{"formula": "Ga2AsP(100) [zincblende (110)]/SrTiO3(110) interface", "xc": "r2SCAN+rVV10 with HSE06 band edges", "VBO (film − the substrate) [eV]": 3.17, "CBO (film − the substrate) [eV]": 1.60}
{"formula": "PbSe(100)/DyNiSb(110) interface, lattice match 3", "xc": "r2SCAN+rVV10 with HSE06 band edges", "remark": "4f levels left out", "VBO (film − the substrate) [eV]": -0.472, "CBO (film − the substrate) [eV]": -0.593}
{"formula": "Cs2S3(110)/InSe(0001) [P63/mmc] interface", "xc": "r2SCAN+rVV10 with HSE06 band edges", "VBO (film − the substrate) [eV]": 0.902, "CBO (film − the substrate) [eV]": 2.20}
{"formula": "PbSe(100)/B4C(010) interface", "xc": "r2SCAN+rVV10 with HSE06 band edges", "VBO (film − the substrate) [eV]": 1.47, "CBO (film − the substrate) [eV]": -2.00}
{"formula": "SrMoO4(001)/SrZnF4(001) interface", "xc": "r2SCAN+rVV10 with HSE06 band edges", "VBO (film − the substrate) [eV]": 1.60, "CBO (film − the substrate) [eV]": -0.878}
{"formula": "SrSiO3(100)/Cu2ZnGeS4(110) interface, lattice match 2", "xc": "r2SCAN+rVV10 with HSE06 band edges", "VBO (film − the substrate) [eV]": -1.98, "CBO (film − the substrate) [eV]": 2.82}
{"formula": "BaAgP(11-20)/BaF2(111) interface, lattice match 2", "xc": "r2SCAN+rVV10 with HSE06 band edges", "VBO (film − the substrate) [eV]": 5.85, "CBO (film − the substrate) [eV]": -2.25}
{"formula": "VFeSb(110)/triclinic HfZrO4(101) [baddeleyite (-101)] interface", "xc": "r2SCAN+rVV10 with HSE06 band edges", "VBO (film − the substrate) [eV]": 3.33, "CBO (film − the substrate) [eV]": -0.597}
{"formula": "TlSe(110)/HfSiO4(100) interface", "xc": "r2SCAN+rVV10 with HSE06 band edges", "VBO (film − the substrate) [eV]": 4.60, "CBO (film − the substrate) [eV]": -2.17}
{"formula": "LaCuOSe(101)/AlN(10-10) interface", "xc": "r2SCAN+rVV10 with HSE06 band edges", "VBO (film − the substrate) [eV]": 2.24, "CBO (film − the substrate) [eV]": -0.777}
{"formula": "CuPN2(110)/Cu2CdSiSe4(010) interface", "xc": "r2SCAN+rVV10 with HSE06 band edges", "VBO (film − the substrate) [eV]": -0.421, "CBO (film − the substrate) [eV]": 1.29}
{"formula": "Cs2O(10-14)/InGaZnO4(11-20) interface", "xc": "r2SCAN+rVV10 with HSE06 band edges", "VBO (film − the substrate) [eV]": 1.05, "CBO (film − the substrate) [eV]": 0.333}
{"formula": "cubic CdSe(110)/Rb2O(111) interface", "xc": "r2SCAN+rVV10 with HSE06 band edges", "VBO (film − the substrate) [eV]": -1.26, "CBO (film − the substrate) [eV]": -2.62}
{"formula": "ScAlCO(01-12)/BaS(100) interface", "xc": "r2SCAN+rVV10 with HSE06 band edges", "VBO (film − the substrate) [eV]": 2.16, "CBO (film − the substrate) [eV]": 0.260}
{"formula": "Nd2O3(0001)/NdOCl(001) interface", "xc": "r2SCAN+rVV10 with HSE06 band edges", "remark": "4f levels left out", "VBO (film − the substrate) [eV]": 1.70, "CBO (film − the substrate) [eV]": 1.04}
{"formula": "MgV2O6(10-1)/hexagonal CdSe(10-10) interface", "xc": "r2SCAN+rVV10 with HSE06 band edges", "VBO (film − the substrate) [eV]": -2.65, "CBO (film − the substrate) [eV]": -0.129}
{"formula": "Ho2O3(100)/4H SiC(11-20) interface", "xc": "r2SCAN+rVV10 with HSE06 band edges", "remark": "4f levels left out", "VBO (film − the substrate) [eV]": -1.63, "CBO (film − the substrate) [eV]": 0.766}
{"formula": "DyCl3(001)/SrIn2P2(0001) interface", "xc": "r2SCAN+rVV10 with HSE06 band edges", "remark": "4f levels left out", "VBO (film − the substrate) [eV]": -3.57, "CBO (film − the substrate) [eV]": 0.214}
{"formula": "Fe2O3(0001)/K2S(111) interface", "xc": "r2SCAN+rVV10 with HSE06 band edges", "VBO (film − the substrate) [eV]": 0.505, "CBO (film − the substrate) [eV]": 0.592}
{"formula": "Ba2Bi2O5(100)/HfS2(0001) interface", "xc": "r2SCAN+rVV10 with HSE06 band edges", "VBO (film − the substrate) [eV]": -0.683, "CBO (film − the substrate) [eV]": 0.200}
{"formula": "P-1 HfZrO4(001) [baddeleyite (001)] on Cmc21 Zn2PN3(100)", "xc": "r2SCAN+rVV10 with HSE06 band edges", "VBO (film − the substrate) [eV]": -1.20, "CBO (film − the substrate) [eV]": -0.0457}
{"formula": "Fd-3m MgAl2O4(111) on Cmc21 Ca3Ti2O7(110)", "xc": "r2SCAN+rVV10 with HSE06 band edges", "VBO (film − the substrate) [eV]": 1.80, "CBO (film − the substrate) [eV]": 5.04}
{"formula": "Cm InGa3N4(010) [wurtzite (11-20)] on I4/mmm Ba2ZrS4(001)", "xc": "r2SCAN+rVV10 with HSE06 band edges", "VBO (film − the substrate) [eV]": -0.0123, "CBO (film − the substrate) [eV]": 0.813}
{"formula": "tetragonal HfO2(001)/Sr3V2O8(01-12) interface", "xc": "r2SCAN+rVV10 with HSE06 band edges", "VBO (film − the substrate) [eV]": 0.406, "CBO (film − the substrate) [eV]": 1.48}